DFT results

Va<sub>In</sub><sup>0</sup> (site 3 of 3) in In<sub>3</sub>GaTe<sub>2</sub>Se<sub>2</sub> [P3m1, #156] (supercell of 32 atoms) was studied in PBE+D3(BJ), where its average outward displacement of the defect's nearest neighbors equals -0.762 angstrom and its largest displacement of a host atom equals 1.342 angstrom.
Within LDA, AlBN<sub>2</sub> [Amm2, #38] is found to have an average volume per atom of 10.1 Å^3/atom.
Within PBE+D3(BJ), a 2D sheet of Bi<sub>2</sub>Te<sub>2</sub>Se [R-3m, #166] (thickness 1 layer) is found to have an average nearest-neighbor distance of 3.051 angstrom, a distance between the outermost atomic planes of 7.275 angstrom and a lattice constant a of 4.271 angstrom.
Within LDA, the (11-20) surface of HfZrNi2Sn2 [R3m] (8.5 Å film) is found to have an average nearest-neighbor distance of 2.509 angstrom, a film thickness (nucleus to nucleus) of 6.670 angstrom and a minimum nearest-neighbour distance of 2.450 angstrom.